First-principles data

We ran DFT-r2SCAN on Mn1 P4 Si4 (space group P1) and found that its N(EF) is 0.18 per eV per atom.
We ran DFT-r2SCAN on Au3 Cu4 Pd2 (space group C2/m) and found that its N(EF) is 0.32 per eV per atom.
When Fe1 Si2 V1 (space group Immm) is calculated with DFT-r2SCAN, the N(EF) is 0.45 per eV per atom.
We ran DFT-r2SCAN on Au3 Ir3 La8 Rh1 (space group R-3m) and found that its N(EF) is 0.46 per eV per atom.
When Mg1 P2 Pd5 (space group Immm) is calculated with DFT-r2SCAN, the N(EF) is 0.37 per eV per atom.
When In1 Pd2 Y5 (space group I4/mcm) is calculated with DFT-r2SCAN, the N(EF) is 0.95 per eV per atom.
When F19 Mn12 O5 (space group P1) is calculated with r2SCAN+U, the N(EF) is 0.22 per eV per atom.
We ran DFT-r2SCAN on Ba2RhIn (space group Amm2) and found that its N(EF) is 0.49 per eV per atom.